Computed values

Calculations on the intermediate in the aqueous cleavage of the Ti-N bond of Ti(OOH)(OH)2-NHTi(OH)3 (a cluster model of titanium nitride in peroxide) by HF (3 further explicit waters, etchant at 1 mol/L, a path on which the metal first binds the new group; at this point: with the bond whole and a new group other than water on the metal) with ωB97M-V/SMD//B3LYP-D4 yield a Ti-N Wiberg bond order (bond to the leaving group) of 0.52 and a Ti-F Wiberg bond order (new bond) of 0.61.